ScNiC2, (100) film, about 8 Å thick
functional: r²SCAN
DOS near EF (about ±0.2 eV): 0.451 states/eV per atom

Ru2PtGa3 (Cmmm)
functional: PBEsol
DOS near EF (about ±0.2 eV): 0.238 states/eV per atom

La4Zn2In (R-3m), (10-11) facet, d_slab = 8.9 Å
functional: r²SCAN
DOS near EF (about ±0.2 eV): 0.849 states/eV per atom

Zr2Co2Al (P4/mbm), (100) facet, d_slab = 6.9 Å
functional: r²SCAN+rVV10
DOS near EF (about ±0.2 eV): 0.750 states/eV per atom

L21 ZrPd2In, (110) facet, d_slab = 6.9 Å
functional: HSE06
remark: doubtful: the k-mesh, or the interpolation on it, may be too coarse
DOS near EF (about ±0.2 eV): 0.353 states/eV per atom

TiAuZn2, (110)-cut slab, thickness ≈ 9 Å, Ag substituted for the outermost Zn
functional: HSEsol
DOS near EF (about ±0.2 eV): 0.306 states/eV per atom
spin polarization near the Fermi level: -24.45 %
largest local magnetic moment (spin contribution): 1.080 μ_B

niobium digermanide (P6_422), (0001) facet, d_slab = 6.8 Å
functional: HSE06
DOS near EF (about ±0.2 eV): 0.680 states/eV per atom

V4SnC2Se (P-6m2)
functional: SOGGA
DOS near EF (about ±0.2 eV): 0.703 states/eV per atom